DFT results

We ran r2SCAN, with a whole hole on BF7S (space group P212121) (element: S, hole: whole) and found that its first inflection point of the S K-edge with a full core hole is 2477.6 eV, its S K-edge first-peak energy with a full core hole is 2478.0 eV, its X-ray absorption cross section at the first maximum of the sulfur K edge in the full-core-hole approximation is 1.402 Mb and its photon energy of the most intense S 1s NEXAFS resonance with a full core hole is 2478.0 eV.